compound & symmetry & method & result & experiment \\
\hline
PmRhTe & F$\bar{4}$3m & r2SCAN meta-GGA & electron density of states mass 1.5 m_e; effective density of conduction states at 300 K 4.5e+19 per cm³; distance to the next conduction band 0.26 eV; hole mass 0.26 m_e; hole density of states mass 0.84 m_e; effective density of valence states at 300 K 1.9e+19 per cm³ & - \\
ZnO (zinc(II) oxide) & P3m1 & r2SCAN meta-GGA & electron density of states mass 0.19 m_e; effective density of conduction states at 300 K 2.1e+18 per cm³; distance to the next conduction band 1.25 eV; hole mass 2.1 m_e; hole density of states mass 3.1 m_e; effective density of valence states at 300 K 1.3e+20 per cm³ & ZnO (wurtzite, P63mc): hole mass 0.59 m_e \\
Cd$_4$SeF$_6$ & R$\bar{3}$m & r2SCAN meta-GGA & electron density of states mass 0.23 m_e; effective density of conduction states at 300 K 2.8e+18 per cm³; distance to the next conduction band 1.57 eV; hole mass 1.3 m_e; hole density of states mass 3.2 m_e; effective density of valence states at 300 K 1.4e+20 per cm³ & - \\
CsK$_2$Cu$_3$As$_2$ & R$\bar{3}$m & r2SCAN+rVV10 & electron density of states mass 0.35 m_e; effective density of conduction states at 300 K 5.2e+18 per cm³; distance to the next conduction band 0.62 eV; hole mass 0.95 m_e; hole density of states mass 1.8 m_e; effective density of valence states at 300 K 6.3e+19 per cm³ & - \\
Y(OH)Se & P21/m & r2SCAN meta-GGA & electron density of states mass 2.3 m_e; effective density of conduction states at 300 K 8.8e+19 per cm³; distance to the next conduction band 0.42 eV; hole mass 0.82 m_e; hole density of states mass 1.9 m_e; effective density of valence states at 300 K 6.7e+19 per cm³ & - \\
Cl$_6$GeInTl & P312 & r2SCAN+rVV10 & electron density of states mass 1.8 m_e; effective density of conduction states at 300 K 6.2e+19 per cm³; distance to the next conduction band 1.04 eV; hole mass 2.5 m_e; hole density of states mass 2.4 m_e; effective density of valence states at 300 K 9.6e+19 per cm³ & - \\
KRhIO$_6$ & P312 & r2SCAN meta-GGA & electron density of states mass 7.7 m_e; effective density of conduction states at 300 K 5.4e+20 per cm³; distance to the next conduction band of its spin 2.07 eV; distance to the conduction bottom of the other spin 1.80 eV; hole mass 4.5 m_e; hole density of states mass 3.0 m_e & - \\
LiPr2(CN2)2F3 & C2/c & r2SCAN meta-GGA & electron density of states mass 1.3 m_e; effective density of conduction states at 300 K 3.9e+19 per cm³; distance to the next conduction band 0.58 eV; hole mass 5.4 m_e; hole density of states mass 8.0 m_e; effective density of valence states at 300 K 5.7e+20 per cm³ & - \\
Ba$_2$Ni$_2$ClF$_7$ & P2$_1$/m & r2SCAN+U & electron density of states mass 7.7 m_e; effective density of conduction states at 300 K 5.3e+20 per cm³; distance to the next conduction band of its spin 0.00 eV; distance to the conduction bottom of the other spin 0.05 eV; hole mass 6.1 m_e; hole density of states mass 6.1 m_e & - \\
BaCa$_3$Te$_4$ & P6$_3$/mmc & r2SCAN+rVV10 & electron density of states mass 1.2 m_e; effective density of conduction states at 300 K 3.2e+19 per cm³; distance to the next conduction band 0.00 eV; hole mass 0.44 m_e; hole density of states mass 0.55 m_e; effective density of valence states at 300 K 1e+19 per cm³ & - \\
Rb$_2$IrTe$_3$O$_{12}$ & C2/m & r2SCAN meta-GGA & electron density of states mass 1.6 m_e; effective density of conduction states at 300 K 4.8e+19 per cm³; distance to the next conduction band of its spin 1.21 eV; distance to the conduction bottom of the other spin 0.85 eV; hole mass 2.2 m_e; hole density of states mass 1.8 m_e & - \\
PbCo$_2$(HPO$_4$)(PO$_4$)(OH)·H$_2$O & P2$_1$/m & r2SCAN+U & electron density of states mass 21 m_e; effective density of conduction states at 300 K 2.4e+21 per cm³; distance to the next conduction band of its spin 0.00 eV; distance to the conduction bottom of the other spin 0.18 eV; hole mass 10 m_e; hole density of states mass 11 m_e & - \\
NaBaGaSe3 & Pnma & r2SCAN+rVV10 & electron density of states mass 0.64 m_e; effective density of conduction states at 300 K 1.3e+19 per cm³; distance to the next conduction band 0.05 eV; hole mass 0.59 m_e; hole density of states mass 2.0 m_e; effective density of valence states at 300 K 6.9e+19 per cm³ & - \\
RbV$_3$O$_8$ & P2$_1$/m & r2SCAN meta-GGA & electron density of states mass 4.8 m_e; effective density of conduction states at 300 K 2.6e+20 per cm³; distance to the next conduction band 0.32 eV; hole mass 8.5 m_e; hole density of states mass 8.2 m_e; effective density of valence states at 300 K 5.8e+20 per cm³ & - \\
BaSr$_2$MgBr$_8$ & P2/m & r2SCAN+rVV10 & electron density of states mass 0.44 m_e; effective density of conduction states at 300 K 7.3e+18 per cm³; distance to the next conduction band 0.77 eV; hole mass 6.5 m_e; hole density of states mass 7.1 m_e; effective density of valence states at 300 K 4.8e+20 per cm³ & - \\
Li2MnSiSe4 & Pmn21 & r2SCAN meta-GGA & electron density of states mass 2.0 m_e; effective density of conduction states at 300 K 6.9e+19 per cm³; distance to the next conduction band of its spin 0.02 eV; hole mass 2.2 m_e; hole density of states mass 2.7 m_e; effective density of valence states at 300 K 1.1e+20 per cm³ & - \\
Zn$_3$BeTe$_4$ & P$\bar{4}$3m & r2SCAN+rVV10 & electron density of states mass 0.67 m_e; effective density of conduction states at 300 K 1.4e+19 per cm³; distance to the next conduction band 0.00 eV; hole mass 0.51 m_e; hole density of states mass 1.7 m_e; effective density of valence states at 300 K 5.6e+19 per cm³ & - \\
Sr2GaNbO6 & Fm-3m & r2SCAN meta-GGA & electron density of states mass 5.9 m_e; effective density of conduction states at 300 K 3.6e+20 per cm³; distance to the next conduction band 0.00 eV; hole mass 1.9 m_e; hole density of states mass 5.4 m_e; effective density of valence states at 300 K 3.1e+20 per cm³ & - \\
BiNbO$_4$ (bismuth niobate) & Cmc2$_1$ & r2SCAN meta-GGA & electron density of states mass 2.6 m_e; effective density of conduction states at 300 K 1e+20 per cm³; distance to the next conduction band 0.21 eV; hole mass 2.2 m_e; hole density of states mass 4.4 m_e; effective density of valence states at 300 K 2.3e+20 per cm³ & - \\
K$_4$V$_2$O$_3$(SO$_4$)$_4$ & P$\bar{1}$ & r2SCAN meta-GGA & electron density of states mass 26 m_e; effective density of conduction states at 300 K 3.4e+21 per cm³; distance to the next conduction band 0.00 eV; hole density of states mass 14 m_e; effective density of valence states at 300 K 1.3e+21 per cm³; distance to the next valence band 0.00 eV & - \\
GdNpO$_4$ & P4/mmm & r2SCAN meta-GGA & electron density of states mass 2.7 m_e; effective density of conduction states at 300 K 1.1e+20 per cm³; distance to the next conduction band of its spin 0.25 eV; distance to the conduction bottom of the other spin 0.90 eV; hole mass 4.4 m_e; hole density of states mass 4.3 m_e & - \\
K$_2$TlScCl$_6$ & R3 & r2SCAN+rVV10 & electron density of states mass 5.8 m_e; effective density of conduction states at 300 K 3.5e+20 per cm³; distance to the next conduction band 0.03 eV; hole mass 2.3 m_e; hole density of states mass 2.7 m_e; effective density of valence states at 300 K 1.1e+20 per cm³ & - \\
NH$_4$PH$_2$S$_2$ & Cmme & r2SCAN+rVV10 & electron density of states mass 1.1 m_e; effective density of conduction states at 300 K 2.9e+19 per cm³; distance to the next conduction band 0.18 eV; hole mass 0.84 m_e; hole density of states mass 1.8 m_e; effective density of valence states at 300 K 6.3e+19 per cm³ & - \\
NaTl$_2$NbSe$_4$ & I$\bar{4}$ & r2SCAN+rVV10 & electron density of states mass 7.9 m_e; effective density of conduction states at 300 K 5.6e+20 per cm³; distance to the next conduction band 0.20 eV; hole mass 2.9 m_e; hole density of states mass 4.2 m_e; effective density of valence states at 300 K 2.2e+20 per cm³ & - \\